First-principles data

compound	system	theory	remark	core-level Ti 2p3/2 binding-energy shift (relative to the substrate's own line) [eV]
pristine TiN(100)	surface Ti atom (bonded to 5 N, and to F of the adsorbate; 0.1 Å above the adsorbate-free surface's top heavy atom) beside reacted hexafluorobutadiene (split into C4F5 (on Ti) and F (on Ti)), coverage 0.86 per nm²	RPBE ΔSCF on r2SCAN+rVV10 geometries	its lab check passed, but had no case like this; other products may be lower	0.82
bare C54-TiSi2(001)	surface Ti atom (bonded to 8 Si, and to C of the adsorbate; level with the adsorbate-free surface's top heavy atom) beside reacted SiHMe3 (split into C3H9Si (on Si and Ti) and H (on Si and Ti)), coverage 0.64 per nm²	RPBE ΔSCF on r2SCAN+rVV10 geometries	its lab check passed, but had no case like this; the thin slab distorts; the surface is metastable, as it has a lower form; other products may be lower	0.54